Within DFT (r2SCAN), Nb3N2 in C2/c, #15 is found to have a formation energy of -1.10 eV per atom. Within r2SCAN+rVV10, AuF4 in P21/c, #14 is found to have a shear modulus of 12 GPa and a Young's modulus of 32 GPa. BeAlAsTe in Pmn21, #31 was studied in AFQMC on cohesion (against r2SCAN+rVV10), where its correction by AFQMC to the cohesive energy equals -0.13 eV per atom. Ba4MgZnIr2O12 in P21/m, #11 was studied in DFT (r2SCAN), where its magnetic moment equals 0.00 μB per atom. Within BEEF-vdW against the same mixture relaxed again, NiB3 in Pm-3, #200 (compare: mixture) is found to have an energy in BEEF-vdW above the mixture of its competing phases of 43 meV per atom. Within DFT (r2SCAN), Sc4B in P-6m2, #187 (remark: the magnetic order is undecided) is found to have a largest atomic moment of 0.46 μB, a magnetisation of 0.27 T, a size of the spin polarisation at Fermi level of 13 % and a lead of parallel spins over the best other order of 0.0 meV per magnetic atom. PtVSbS6 in P-1, #2 was studied in HSE06+D3, where its volume equals 19.2 Å³ per atom. Within DFT (r2SCAN), Cr2Mo3N6 in Cm is found to have a formation energy of -0.73 eV per atom. Within r2SCAN+U, by a search for non-collinear orders, Fe3ScO6 in Ia-3, #206 is found to have a net moment with spins free to turn of 0.00 μB per formula unit. Within DFT (r2SCAN), CrNi2Ir in Pmma is found to have a largest atomic moment of 2.47 μB, a magnetisation of 0.00 T, a size of the spin polarisation at Fermi level of 0.00 % and a lead of parallel spins over the best other order of -89 meV per magnetic atom. a (010)-oriented Mn2ZnSn surface in Cmcm, #63 was studied in r2SCAN+rVV10, where its work function equals 4.44 eV. Within DFT (r2SCAN), BaBiSnF7 in Pca21, #29 is found to have a magnetic moment of 0.00 μB per atom. Within DFT (r2SCAN), Ca5P8 in C2/m, #12 is found to have a shear modulus of 42 GPa and a Young's modulus of 100 GPa. Within hybrid DFT (HSE06), NaGaTe2 in I-42d, #122 is found to have a computed least direct gap of 2.32 eV, a computed band gap with spin-orbit coupling of 2.11 eV, a density of 4.23 g/cm³ and an energy above competing phases of -2 meV/atom. Within DFT (r2SCAN), Mg3CrRu2 in I-4m2, #119 is found to have a density of 5.37 g/cm³, an energy above competing phases of 140 meV/atom, a cohesive energy of 3.51 eV/atom and a states at Fermi level of 0.74 per eV per atom. Y2ZrGeTe6 in Fdd2 was studied in r2SCAN+rVV10, where its density equals 5.60 g/cm³. Within DFT (r2SCAN), the (02-21) surface of Ba(IO3)2 in P-3 is found to have a surface energy of 0.31 J/m². ThC in P-3m1, #164 was studied in r2SCAN, harmonic, where its lowest optical phonon at Γ (negative if imaginary) by r2SCAN equals -91 cm⁻¹, its highest phonon at Γ without the LO shift by r2SCAN equals 517 cm⁻¹, its lowest phonon among the waves that double the cell (negative if imaginary) by r2SCAN equals 14 cm⁻¹, its most imaginary phonon (negative, or 0 if there is none) by r2SCAN equals -91 cm⁻¹ and its top of the phonon spectrum by r2SCAN equals 524 cm⁻¹. Within DFT (r2SCAN), KGd4H3Br8 in Pmm2, #25 is found to have a shear modulus of 12 GPa and a Young's modulus of 29 GPa. Within DFT (r2SCAN), YMo2N5 in C2/c is found to have a density of 4.42 g/cm³, an energy above competing phases of 112 meV/atom and a cohesive energy of 5.67 eV/atom. Gd3Ni2Pb in Pnma was studied in DFT (r2SCAN), where its density equals 9.24 g/cm³, its energy above competing phases equals 44 meV/atom, its cohesive energy equals 4.48 eV/atom and its states at Fermi level equals 0.73 per eV per atom. Within r2SCAN+U, Sr2YMnO5 in P-42m, #111 is found to have a density of 4.77 g/cm³ and an energy above competing phases of 148 meV/atom. Within DFT (r2SCAN), a (013)-oriented OsBeSi surface in Pnma, #62 is found to have a surface energy of 2.61 J/m². Within r2SCAN+U, YMnBO5 in P21/c is found to have a largest atomic moment of 2.57 μB, a magnetisation of 0.00 T and a lead of parallel spins over the best other order of -10 meV per magnetic atom.